Calculated properties

B20 PtGa, Hg_{Ga}, 1-in-16 replacement by r2SCAN meta-GGA (remark: doubtful) -> average DOS within approximately ±0.4 eV of the Fermi level 0.269 states/eV per atom
K4SnI6 (#55) by GGA-PBE -> atomic volume 44 Å³/atom
(11-20) ordered Ga0.2Al0.8P surface (#160), 3.9 Å thick layer by r2SCAN meta-GGA -> ionization potential 6.2 eV
(001) TaB surface (#225), 4.6 Å thick layer by PET-OMat-S (machine-learned potential) -> γ_surf 2.2 J/m2